Computed values

Calculations on TiAg2Al (space group P4mm) (on the lattice of TiCu2Al) with DFT-PBEsol yield an intrinsic resistivity at 300 K of 15.4 μΩ cm.
Calculations on cubic rhenium trioxide (+1.2% equibiaxial strain in (001)) with DFT-PBEsol (remark: doubtful) yield an intrinsic resistivity at 300 K of 5.5 μΩ cm. Measurements on unstrained ReO3 (Pm-3m) find a resistivity of 10 μΩ cm (300 K).